Simulation summary

HfN2Zn (P3m1, #156)
functional: HSE
lowest optical phonon at the zone centre (negative if imaginary): 92.72 cm⁻¹

ZnSiSb2 (I-42d), -0.5% biaxial strain in the (100) plane
functional: HSE
calculated band gap: 1.2 eV

TiAu4Al3 (P4/mmm)
functional: PET-OMat-S (machine-learned potential)
remark: without LO-TO splitting
highest zone-center phonon frequency: 257 cm-1

CoNb (Pmma, #51)
functional: mBEEF
volume: 14 Å³/atom

ordered Ba0.5Sr0.5CuSi (P-3m1, #164)
functional: GGA-PBEsol
lowest optical phonon at the zone centre (negative if imaginary): 70.33 cm⁻¹
resistivity from phonons at 300 K (in the basal plane): 18.96 μΩ cm
resistivity from phonons at 300 K (along c): 181.3 μΩ cm
electron-phonon coupling constant λ: 0.463
electrons' mean free path at 300 K: 4.872 nm

TiNb4 (C2/m)
functional: HSE
remark: without LO-TO splitting
highest zone-center phonon frequency: 192 cm-1

Al2BaBi2O7 (R32, #155), biaxial ε∥ = +0.75%, (0001) plane
functional: MACE-MPA-0 (machine-learned potential)
remark: without LO-TO splitting
highest zone-center phonon frequency: 876 cm-1

Sn2TaV (I4mm, #107), under 1 GPa
functional: GGA-PBEsol
remark: without LO-TO splitting
highest zone-center phonon frequency: 226 cm-1